## aminated monoclinic HfO2(001), with 3.8 bridging NH2 and 3.8 bridging OH per nm², then modified (NH2 replaced by Br: 0.9 per nm²), recoil ejection of Br from the surface, 1.06 nm² slab at 0 K, Br launched along the outward normal from 0.19 Å below the top atom, 1 bond to substrate Hf
HSE06 on r2SCAN geometries results
remark: not checked against measurements
energy to remove a neutral Br atom to infinity without relaxation: 4.90 eV

## H-terminated Si(111) (initially one H per surface Si) with 0.9 H atoms per nm² replaced by I, recoil ejection of SiI from the surface, center-of-mass impulse on SiI along the outward normal, with its Si atom 2.49 Å below the highest atom and 3 Si-Si bonds to the substrate, cell area 1.15 nm², T = 0 K
DFT (r2SCAN) results
remark: this method missed its lab check on differences between elements' cohesive energies
rigid separation energy of neutral SiI from the surface (no atoms relaxed): 6.33 eV

## initially bare Cu(100), then modified (added Cl: 7.9 per nm²), recoil ejection of Cu from the surface, kick along the outward normal to the Cu atom, which has 8 Cu-Cu and 2 Cu-Cl bonds to the surface and lies 1.66 Å below the highest atom, 1.01 nm² cell at 0 K
PBEsol on r2SCAN geometries results
remark: the same calculation in r2SCAN missed its lab check on differences between elements' cohesive energies
energy to remove a neutral Cu atom to infinity without relaxation: 4.57 eV

## initially clean asymmetric-dimer Ge(100)-p(2×2) with HF added to a coverage of 3.1 × 10¹⁴ cm⁻², recoil ejection of GeF from the surface, center-of-mass impulse on GeF along the outward normal, with its Ge atom 1.66 Å below the highest atom and 3 Ge-Ge bonds to the substrate, cell area 1.28 nm², T = 0 K
PBEsol on r2SCAN geometries results
remark: the same calculation in r2SCAN missed its lab check on differences between elements' cohesive energies
rigid separation energy of neutral GeF from the surface (no atoms relaxed): 5.02 eV

## initially clean Mo(110) with 1.2 F atoms added per nm², recoil ejection of Mo from the surface, out-of-plane outward kick to Mo, surface bonds 10 Mo-Mo and 1 Mo-F, 1.48 Å below the highest atom, 0.84 nm² cell, T 0 K
r2SCAN+rVV10 on r2SCAN geometries results
remark: the same calculation in r2SCAN missed its lab check on differences between elements' cohesive energies
energy to remove a neutral Mo atom to infinity without relaxation: 7.41 eV

## adsorbate-free amorphous InGaZnO4, recoil ejection of O from the surface, O atom 0.38 Å below the topmost atom, with 2 O-Ga bonds to the surface, recoil along the outward surface normal, 1.16 nm² cell, 0 K
RPBE on r2SCAN geometries results
remark: not checked against measurements; a learned potential made the glass
energy to remove a neutral O atom to infinity without relaxation: 5.81 eV

## α-quartz SiO2(0001) with 9.7 geminal silanol groups per nm², after substitution of Cl for OH at 9.7 per nm², recoil ejection of OSiCl3 from the surface, whole OSiCl3 group kicked along the outward surface normal, 1 O–Si bond to the surface, group's O atom 2.95 Å below the topmost atom, 1.44 nm² cell, 0 K
r2SCAN+rVV10 on r2SCAN geometries results
remark: not checked against measurements
rigid separation energy of neutral OSiCl3 from the surface (no atoms relaxed): 6.30 eV

## amorphous Si3N4 bearing NH2 and NH, reconstructed and then loaded with 0.9 HCl per square nanometre, recoil ejection of Cl from the surface, 1.16 nm² slab at 0 K, Cl launched along the outward normal from 0.42 Å below the top atom, 1 bond to substrate Si
r2SCAN+rVV10 on r2SCAN geometries results
remark: not checked against measurements; a learned potential made the glass
energy to remove a neutral Cl atom to infinity without relaxation: 5.13 eV

## Si0.5Ge0.5(100)-2×1:H (one per dimer atom) after H→Cl exchange at 4.9 per nm², recoil ejection of GeCl from the surface, collective outward surface-normal kick of GeCl, 2 Ge-Ge and 1 Ge-Si substrate bonds, Ge 2.06 Å below the highest atom, 1.22 nm² cell, 0 K
PBEsol on r2SCAN geometries results
remark: not checked against measurements
rigid separation energy of neutral GeCl from the surface (no atoms relaxed): 5.02 eV

## initially clean Al(100) with 6.3 O atoms added per nm², recoil ejection of O from the surface, topmost O, bonded to 3 Al atoms of the slab, initial velocity along the outward normal, 1.27 nm² supercell, T = 0 K
PBEsol on r2SCAN geometries results
remark: the same calculation in r2SCAN missed its lab check on differences between elements' cohesive energies
energy to remove a neutral O atom to infinity without relaxation: 8.93 eV